defect chalcopyrite CdGa2S4 was studied in r²SCAN, where its bulk modulus B equals 44 GPa.